Compound & Symmetry & Theory & Average distance d_avg from Zr to the 5 nearest atoms [angstrom] \\
\hline
ordered Zr₀.₅Ti₀.₅O₂ & No. 11 & DFT-PBEsol & 2.033 \\
SrPbZrTiO6 & Pmm2 & DFT-PBE & 2.078 \\